Calculated properties

r2SCAN+rVV10 gives Hf3Pt3Sb4 in I-43d, #220 a density of 12.99 g/cm³, an energy above competing phases of 72 meV/atom and a cohesive energy of 5.76 eV/atom.

r2SCAN predicts that Li2CuPb in F-43m, #216 has a magnetic moment of 0.0 μB per atom.